Calculated properties

When hexagonal Nb2AuAl3 (P63/mmc, hexagonal) is calculated with DFT-r2SCAN, the ratio of the second-largest to the largest principal plasma energy is 0.56, the solar absorptance of a flat surface is 45 %, the T_vis (daylight, 10 nm thick film) is 18 %, the plasmonic figure of merit −ε′/ε″ at 633 nm is 0.00, the optical reflectivity at a wavelength of 633 nm is 53 % and the absolute reflectance anisotropy between polarizations at 633 nm is 4 points.